First-principles data

CaBeO₂ (space group P3₁21); r2SCAN meta-GGA; formation energy per atom: -3.06 eV atom⁻¹
Al5C3N (space group P63/mmc); HSE06 hybrid DFT; formation energy per atom: -0.43 eV atom⁻¹
HfN (space group P63/mmc); r2SCAN meta-GGA; formation energy per atom: -1.90 eV atom⁻¹; vs experimental value: HfN (cubic, Fm-3m): formation enthalpy = -88.24 kcal/mol
AgCuHgSiSe₄ (space group I4̄); HSE06+D3; formation energy per atom: -0.34 eV atom⁻¹
Cu2ZnBr4 (space group P-42m); HSE06 hybrid DFT; formation energy per atom: -0.75 eV atom⁻¹
LiTaO2 (space group P63/mmc); r²SCANh; formation energy per atom: -2.60 eV atom⁻¹
Li2Cu3Si (space group R-3m); r2SCAN meta-GGA; formation energy per atom: -0.20 eV atom⁻¹
In₄SeS₃ (space group Pmn2₁); r²SCAN+rVV10; formation energy per atom: -0.55 eV atom⁻¹